Si, zinc at a substitutional site next to gallium at a substitutional site, charge 0, spin 1/2, about Cs symmetry, nucleus: Si with 4 Si at 2.35 to 2.36 Å, 2.35 Å from the atom with the most spin, mean of 2 alike
functional: PBEsol on HSE06 geometries
remark: probably depends on the cell's size; the isotropic part lacks core polarization
isotropic ²⁹Si hyperfine parameter A_iso: -2.16 MHz
anisotropic ²⁹Si hyperfine constant b (A∥ = a + 2b): -3.11 MHz

beta-Si3N4 (P63/m), vacancy of Si, charge 0, spin 1, about Cs symmetry, nucleus: Si with 4 N at 1.73 to 1.74 Å, 4.38 Å from the atom with the most spin, mean of 2 alike
functional: r²SCAN on HSE06 geometries
remark: the isotropic part lacks core polarization
isotropic ²⁹Si hyperfine parameter A_iso: -1.78 MHz
anisotropic ²⁹Si hyperfine constant b (A∥ = a + 2b): -0.36 MHz

4H-SiC (P63mc), interstitial C next to interstitial F, 4H polytype, charge -2, spin 1/2, about Cs symmetry, nucleus: Si with 5 C at 1.86 to 1.95 Å, 1.87 Å from the atom with the most spin
functional: r²SCAN on HSE06 geometries
remark: the isotropic part lacks core polarization
isotropic ²⁹Si hyperfine parameter A_iso: 22.3 MHz
anisotropic ²⁹Si hyperfine constant b (A∥ = a + 2b): 0.32 MHz